Calculated properties

| Compound | Space group | Theory | Remark | Result |
|---|---|---|---|---|
| orthorhombic NbCoAu | #63 | r²SCAN | - | magnitude of e²qQ/h at the Co site 29.6 MHz; highest pure quadrupole resonance frequency of cobalt 6.21 MHz |
| orthorhombic Pd5Bi | #65 | r²SCAN | - | C11 196 GPa; C12 138 GPa; C13 127 GPa; C22 184 GPa; C23 148 GPa; C33 194 GPa |
| La2PdGe2 | C2/m | r²SCAN | - | interband imaginary permittivity ε″ at 3 eV 11; interband imaginary permittivity ε″ at 5 eV 8.9 |
| La5Rh2Ag | I4/mcm | r²SCAN | - | NN La–Rh separation 2.95 Å; NN La–Ag separation 3.43 Å |
| Mg4PdAl | I422 | r²SCAN | - | volume per atom 20 Å3/atom |
| tetragonal La2Rh4ZnSn3 | #115 | r²SCAN | - | intensity reflection coefficient at 450 nm 54 %; intensity reflection coefficient at 550 nm 53 %; intensity reflection coefficient at 633 nm 52 %; intensity reflection coefficient at 650 nm 52 % |
| Ti3Pd4Zn2 | C2/m | r²SCAN | - | absorption cross section per unit volume of a small sphere in water from 400 to 700 nm 13 μm²/μm³; absorption cross section per unit volume of a small sphere in water from 700 to 1350 nm 4.0 μm²/μm³ |
| monoclinic Sc6CSe2 | #14 | r²SCAN | - | bulk resistivity times mean free path along the axis where the product is largest 39.6 ×10⁻¹⁶ Ω m²; spin polarization P of the electric current 6 % |
| Ti5Sb3N | P63/mcm | r²SCAN | - | Ti 3d partial density of states at the Fermi level per eV per Ti atom 1.09; Sb 5s partial density of states at the Fermi level per eV per Sb atom 0.011; Sb 5p partial density of states at the Fermi level per eV per Sb atom 0.076; N 2p partial density of states at the Fermi level per eV per N atom 0.095 |
| tetragonal FePd2Pt5 | #139 | r²SCAN | - | CIELAB lightness 88; a* value 1; b* 1; colour coordinate C* (CIELAB) 1 |
| rhombohedral CaCu | #166 | r2SCAN+rVV10 | - | average Bader charge of Ca 1.01 e; average Bader charge of Cu -1.01 e |
| orthorhombic LaFeZr2N4 | #63 | r²SCAN | - | La 5d partial density of states at the Fermi level per eV per La atom 0.16; La 4f partial density of states at the Fermi level per eV per La atom 0.092; Fe 3d partial density of states at the Fermi level per eV per Fe atom 1.60; Zr 4d partial density of states at the Fermi level per eV per Zr atom 0.36; N 2p partial density of states at the Fermi level per eV per N atom 0.16 |
| orthorhombic HgBeTe2 | #26 | r2SCAN+rVV10 | - | C11 78.1 GPa; C12 36.6 GPa; C13 25.9 GPa; C22 87.2 GPa; C23 31.2 GPa; C33 106 GPa |
| tetragonal Zr8Sb | #139 | r²SCAN | - | bandgap calculated with spin–orbit coupling (SOC) 0.00 eV |
| hexagonal Hf6NbSn2 | #189 | r²SCAN | - | interband imaginary permittivity ε″ at 3 eV 14; interband imaginary permittivity ε″ at 5 eV 10 |
| hexagonal scandium monoselenide (ScSe) | #187 | r²SCAN | - | Js 0.25 T; spin polarization at EF -18 % |
| Sc3Mn2Ga9 | Immm | r²SCAN | - | magnetic moment 0.0 Bohr magnetons per atom |
| triclinic MgNb4O10 | #1 | r²SCAN | - | G 79.6 GPa; E-modulus 205 GPa; Poisson ratio 0.29; density ρ 5.21 g/cm3; incompressibility K 159 GPa; universal anisotropy index A^U 0.31 |
| Ta2WSe2S4 | P3m1 | r2SCAN+rVV10 | - | log-log slope of magnetic moment versus volume 0.67; incompressibility K 36.0 GPa |
| Fe10O9F11 | P1 | r2SCAN+U | - | ⟨V_Bader⟩(Fe) 7.9 Å^3; ⟨V_Bader⟩(O) 13.2 Å^3; ⟨V_Bader⟩(F) 12.4 Å^3 |
| cubic HfTiIrPd | #216 | r²SCAN | elastically unstable | C11 176 GPa; C12 199 GPa; C44 42.8 GPa |
| monoclinic NaLaNiWO6 | #11 | r2SCAN+U | - | ⟨V_Bader⟩(Na) 8.5 Å^3; ⟨V_Bader⟩(La) 17.1 Å^3; ⟨V_Bader⟩(Ni) 8.6 Å^3; ⟨V_Bader⟩(W) 8.6 Å^3; ⟨V_Bader⟩(O) 12.7 Å^3 |
| orthorhombic MgGa3Al2 | #65 | r²SCAN | - | Ga 4s partial density of states at the Fermi level per eV per Ga atom 0.11; Ga 4p partial density of states at the Fermi level per eV per Ga atom 0.28; Al 3p partial density of states at the Fermi level per eV per Al atom 0.26 |
| tetragonal AlVSbO6 | #102 | r2SCAN+U | - | energy offset ΔE to the next same-spin valence band 0.23 eV |